Simulation summary

Ca3Ru(CN)4 [P-1] | r2SCAN+rVV10 | cell volume per atom: 14.9 Å³ per atom
Cs2BiH [Cmcm] | r²SCAN | cell volume per atom: 51.2 Å³ per atom